Calculated properties

LAK gives Zr₂Ti₄GeAs₂ [Amm2] (under 4.5 GPa) an average DOS within approximately ±0.2 eV of the Fermi level of 0.394 states/eV per atom.
SG4 gives Ni₃AgCu₄In₄ [P3m1] an average volume per atom of 14.6 A^3/atom.
r2SCAN+D3(BJ) gives Cs₂AlH₄F [P4/mmm] an average volume per atom of 19.8 A^3/atom.
hybrid DFT (HSE06) predicts that YVS₄ [I4₁/a] has a CBM effective mass of 1.30 m_e.